Simulation summary

HfGeSi4N8 [Pm, monoclinic] by GFN1-xTB (tight binding) → calculated band gap 2.0 eV
Sn2SeS3 [P-3m1] by HSEsol → calculated band gap 1.7 eV
ordered Cs0.25Rb0.75O [C2, monoclinic] by DFT-PBEsol → calculated band gap 1.8 eV
Ge5C(100) surface [Imm2, orthorhombic], film thickness 5.7 Å by DFT-PBE → calculated band gap 0.0 eV
CaFCl(11-20) surface [P63/mmc, hexagonal], film thickness 3.9 Å by DFT-PBE → calculated band gap 5.4 eV
Au2AgSn intermetallic [Cmcm, orthorhombic], (010) slab, film thickness 10.2 Å by LDA (VWN) → calculated band gap 0.0 eV
ordered InTe0.25S0.25Se0.5 [Cm, monoclinic], 2D sheet, 2-layer stack by PBE+D4 → calculated band gap 0.9 eV
Nb2TiVO8 [Cm] by DFT-HSE06 → calculated band gap 0.0 eV
hafnium tin oxide HfSnO4 [P-421m, tetragonal], (100) slab, film thickness 7.3 Å by HSE06@PBE → calculated band gap 3.9 eV
MgCdO2 [P4/mmm] by DFT-HSE06 → calculated band gap 1.9 eV
tantalum nitride TaN [P-62m, hexagonal], (10-10) slab, film thickness 16.5 Å by DFT (LDA) → calculated band gap 0.0 eV [measured: bulk TaN (ε, hexagonal, P-62m): band gap 0 eV (a metal, no gap)]
iridium palladium nickel germanide IrPd2NiGe2 [P-4m2, tetragonal], (001) slab, film thickness 19.1 Å by DFT-PBEsol → calculated band gap 0.0 eV